DFT results

Q: What does DFT (PBE) give for barium strontium oxide (BaSrO2) in P4/mmm (remark: doubtful: the cell and its end members may not have kept one structure)?
A: The excess enthalpy over a mechanical mixture of Fm-3m BaO and Fm-3m SrO is 50.67 meV atom⁻¹.